When Co3Cu (space group P-6m2) is calculated with PBEsol (remark: without LO-TO splitting), the top zone-centre optical mode is 303 cm-1.
We ran PET-OMat-S (machine-learned potential) on Mn3Pd3AsP2 (space group P-62m) (remark: without LO-TO splitting) and found that its top zone-centre optical mode is 322 cm-1.